Computed values

crystal; symmetry; case; theory; remark; result
Ag2SiTe3; No. 14; -; HSEsol+SOC; -; theoretical min. direct gap 1.272 eV
Zn2Cd3Se2S2Te; No. 44; -; SevenNet-l3i5 (machine-learned potential); -; average volume per atom 26.8 Å³/atom
BiIn4Sb3S4; No. 1; -; HSE06+D3(BJ); -; ΔEf -0.42 eV per atom
MnCN2; No. 187; -; optPBE-vdW; -; total magnetic moment per atom 0.00 μ_B/atom
Sn2HfO6; No. 148; pressurized to 2 GPa; r2SCAN+D3(BJ)-ATM; -; theoretical min. direct gap 3.084 eV
SnCd4GeO8; No. 12; +1.5% biaxial strain parallel to (010); r2SCAN+D3(BJ); -; average volume per atom 13.3 Å³/atom
Cu2Al2S2TeSe; No. 8; same cell size and shape as Sc2Cu2S2TeSe; HSE06; -; "avg. NN distance rNN 2.383 Å; Al-site bond length averaged over the 9 nearest neighbours 2.875 Å"
MnSr2O2Cl2; No. 139; uniaxial [001] strain of +0.8%; r2SCAN; -; mean transverse normal strain -0.114 %
AgHg2ScSe4; I-42m; -; r2SCAN; -; theoretical min. direct gap 0.999 eV
rock salt BaTe; No. 225; +1.5% biaxial strain parallel to (110); rev-vdW-DF2; without LO-TO splitting; highest Γ-point phonon frequency 95 1/cm
CuInSn; P42/mmc; -; PBEsol; -; average volume per atom 21.0 Å³/atom
TlAuYLi; No. 216; -; r2SCAN; -; average volume per atom 20.2 Å³/atom
orthorhombic PbCsBr3; -; uniaxial [100] strain of +1.2%; PBEsol; -; theoretical min. direct gap 2.865 eV
MgBe2SeS2; Cc; -; r2SCAN+D4; doubtful: it includes the strain energy of another functional's geometry; mixing enthalpy with respect to Cc MgBe2Se3 and Cc MgBe2S3 3.498 meV per atom
Ag2MgSiS4; No. 82; -; AM05; -; CBM effective mass 0.23 mₑ
In2Cu2Co; No. 156; pressurized to 16 GPa; BLYP; -; theoretical band-gap energy 0.00 eV
NiTi2; No. 140; -; PBEsol; -; electronic density of states near the Fermi level (within about 0.2 eV) 1.509 states/eV per atom
SnNi4Lu; No. 65; -; HSE06; -; ΔEf -0.34 eV per atom
ZnMgGeSe4; No. 82; -; PBEsol; -; "lowest zone-center optical phonon frequency (negative if imaginary) 66.02 1/cm; one-third of the trace of the high-frequency dielectric tensor 6.694; mean long-wavelength refractive index 2.587; optical birefringence (extraordinary minus ordinary) 0.060"
AlIn5P4Sb2; No. 156; uniaxially strained by +1.5% along [1-100], zero transverse strain; SevenNet-l3i5 (machine-learned potential); without LO-TO splitting; highest Γ-point phonon frequency 406 1/cm
Pb2CuAuO4; P4/mmm; -; HISS; -; lowest zone-center optical phonon frequency (negative if imaginary) -92.33 1/cm
SnIn2CdO6; No. 146; -; PBEsol; -; CBM effective mass 0.16 mₑ
Na2Cs2OI2; No. 139; -; PBEsol; -; "one-third of the trace of the high-frequency dielectric tensor 3.443; mean long-wavelength refractive index 1.855; optical birefringence (extraordinary minus ordinary) 0.084"
InAuNb3Hf; No. 1; -; PBEsol; -; Debye temperature (elastic) 274.1 K